Computed values

According to PET-OMAD-S (machine-learned potential), a neutral Si-on-Mo antisite (site 1 of 3) in MoSiC2 in P1 (24-atom cell, from the pure elements) has a formation energy of 0.06 eV.